Task: estimate the r2SCAN+rVV10 on r2SCAN geometries result for cleavage through a sheet of Zr on Mo sites in the (100) plane of Mo in Im-3m (2.52 Zr per nm² or 1 per 4 primitive cells of the plane, neutral cell, cut between atomic planes 1.58 Å apart) (remark: the same calculation in r2SCAN missed its lab check; r2SCAN probably overstates the clean faces' magnetism).
Answer: change in relaxed cleavage energy per zirconium atom (energy of segregation from the crystal to the cleaved surface, negative means embrittlement) -1.19 eV and relative change in relaxed work of separation with respect to the pure crystal -6.4 %